First-principles data

r2SCAN on r2SCAN+rVV10 geometries run on Ge(100)-(2×1):H with H–Ge–Ge–H dimers, adsorbed product of the step Ge-H* + Zr(NMe2)4 → Ge-Zr(NMe2)3* + HNMe2, adsorbate coverage of 0.78 per nm² (remark: the product may have lower forms) finished: adsorbate-induced vacuum level shift relative to the adsorbate-free surface = -0.98 eV
r2SCAN on r2SCAN+rVV10 geometries run on Si0.5Ge0.5(100) with Si–OH and Ge–H on every dimer, alternating sides along the dimer row, intact adsorbed RuO4, adsorbate coverage of 0.82 per nm² (remark: one random arrangement of the alloy; at best metastable, as a reacted form is lower; a bond of the surface opens) finished: adsorbate-induced vacuum level shift relative to the adsorbate-free surface = 0.72 eV
r2SCAN on r2SCAN+rVV10 geometries run on hydroxylated α-Al2O3 (0001) facet with bridge-bonded OH at a surface concentration of 15.3/nm², adsorbed product of the step O-H* + Sb(OEt)3 → O-Sb(OEt)2* + EtOH, adsorbate coverage of 0.73 per nm² (remark: the product may have lower forms) finished: adsorbate-induced vacuum level shift relative to the adsorbate-free surface = 0.21 eV
r2SCAN on r2SCAN+rVV10 geometries run on GaN(10-10), with one NH2 on each top Ga and one H on each top N, reacted acetylacetone (enol) (split into C5H7O2 (with no bond to the surface) and H (on N)), coverage 1.01 per nm² (remark: other products may be lower) finished: adsorbate-induced vacuum level shift relative to the adsorbate-free surface = -0.07 eV
r2SCAN on r2SCAN+rVV10 geometries run on fluorinated m-HfO2(001) with 7.6 bridging F/nm², intact adsorbed ClF3, adsorbate coverage of 0.95 per nm² (remark: one of several forms of this termination; the surface is metastable, as it has a lower form; at best metastable, as a reacted form is lower) finished: adsorbate-induced vacuum level shift relative to the adsorbate-free surface = -0.53 eV
r2SCAN on r2SCAN+rVV10 geometries run on bare h-La2O3(0001), intact adsorbed hexafluoroacetylacetone (enol), adsorbate coverage of 0.83 per nm² finished: adsorbate-induced vacuum level shift relative to the adsorbate-free surface = 0.69 eV
r2SCAN on r2SCAN+rVV10 geometries run on bare β-Ga2O3(010), reacted SiH3(NiPr2) (split into C6H16NSi (on Ga and O) and H (on Ga)), coverage 0.73 per nm² (remark: the surface is metastable, as it has a lower form; other products may be lower) finished: adsorbate-induced vacuum level shift relative to the adsorbate-free surface = -1.01 eV
r2SCAN on r2SCAN+rVV10 geometries run on hydroxylated monoclinic ZrO2(-111), with 4.5 bridging OH per nm², intact adsorbed H2O, coverage 0.75 per nm² (remark: a bond of the surface opens) finished: adsorbate-induced vacuum level shift relative to the adsorbate-free surface = -0.04 eV
r2SCAN on r2SCAN+rVV10 geometries run on clean In0.5Ga0.5As(110) slab, reacted HBr (split into Br (on In) and H (on As)), adsorbate coverage of 0.69 per nm² (remark: the alloy is an ordered stand-in; other products may be lower) finished: adsorbate-induced vacuum level shift relative to the adsorbate-free surface = 0.34 eV
r2SCAN on r2SCAN+rVV10 geometries run on Si(100)-(2×1):Cl with Cl–Si–Si–Cl dimers, reacted BH3 (inserted into a surface Si-Si bond), adsorbate coverage of 0.85 per nm² (remark: other products may be lower) finished: adsorbate-induced vacuum level shift relative to the adsorbate-free surface = -0.11 eV
r2SCAN on r2SCAN+rVV10 geometries run on a-InGaZnO4 with OH coverage of 6.9 nm⁻², adsorbed product of the step O-Zr(C5H5)(NMe2)2* + H2O → O-Zr(C5H5)(NMe2)(OH)* + HNMe2 (earlier: ZrCp(NMe2)3 binds at O-H and loses NMe2 as HNMe2), adsorbate coverage of 0.86 per nm² (remark: one small patch, and a learned potential made the glass; the surface is metastable, as it has a lower form; the product may have lower forms) finished: adsorbate-induced vacuum level shift relative to the adsorbate-free surface = 0.13 eV
r2SCAN on r2SCAN+rVV10 geometries run on bare GaAs(110), intact adsorbed AlMe2(OiPr), coverage 0.74 per nm² finished: adsorbate-induced vacuum level shift relative to the adsorbate-free surface = -0.41 eV
r2SCAN on r2SCAN+rVV10 geometries run on bare β-Si3N4(10-10), intact adsorbed GaMe3, coverage 0.76 per nm² (remark: partly dissociated, with a bond stretched by over 18%; at best metastable, as a reacted form is lower) finished: adsorbate-induced vacuum level shift relative to the adsorbate-free surface = -2.33 eV
r2SCAN on r2SCAN+rVV10 geometries run on α-quartz SiO2(0001) with 9.7 geminal silanols per nm², intact adsorbed SiH2, coverage 0.70 per nm² finished: adsorbate-induced vacuum level shift relative to the adsorbate-free surface = 0.27 eV
r2SCAN on r2SCAN+rVV10 geometries run on wurtzite ZnO(10-10) face after fluorination to 11.9 F atoms per nm², reacted SiH2Cl2 (split into ClFH2Si (with F from the slab, with no bond to the surface) and Cl (on Zn)), adsorbate coverage of 0.75 per nm² (remark: the surface is metastable, as it has a lower form; other products may be lower) finished: adsorbate-induced vacuum level shift relative to the adsorbate-free surface = -0.35 eV
r2SCAN on r2SCAN+rVV10 geometries run on clean (101)-oriented anatase-type TiO2 surface, reacted SiHCl3 (split into Cl2HSi (on O and Ti) and Cl (on Ti)), adsorbate coverage of 0.86 per nm² (remark: other products may be lower) finished: adsorbate-induced vacuum level shift relative to the adsorbate-free surface = 0.11 eV
r2SCAN on r2SCAN+rVV10 geometries run on clean MgO(100) slab, intact adsorbed hexafluorobutadiene, adsorbate coverage of 0.71 per nm² (remark: at best metastable, as a reacted form is lower) finished: adsorbate-induced vacuum level shift relative to the adsorbate-free surface = 0.93 eV
r2SCAN on r2SCAN+rVV10 geometries run on clean InP(110) slab, reacted H2O2 (split into O (on P) and H2O (on In)), adsorbate coverage of 0.68 per nm² (remark: other products may be lower) finished: adsorbate-induced vacuum level shift relative to the adsorbate-free surface = 0.12 eV
r2SCAN on r2SCAN+rVV10 geometries run on a-Si2N2O terminated by NH2 (1.7 nm⁻²), OH (3.4 nm⁻²) and NH (3.4 nm⁻²), intact adsorbed HfBr4, adsorbate coverage of 0.85 per nm² (remark: one small patch, and a learned potential made the glass; the surface is metastable, as it has a lower form) finished: adsorbate-induced vacuum level shift relative to the adsorbate-free surface = 1.19 eV